Calculated properties

r2SCAN on HSE06 geometries gives B-site Mn (Mn(B)) in cubic boron nitride (charge 0, spin 2, about D2d symmetry, nucleus: N with 3 B at 1.50 to 1.54 Å and 1 Mn at 1.81 Å, 1.81 Å from the atom with the most spin, mean of 4 alike) (remark: the ground state is unsure) a quadrupolar coupling constant C_Q for nitrogen-14 of -1.63 MHz and a ∫(ρ↑ − ρ↓) dV over the atom's Voronoi cell of 0.069 electrons.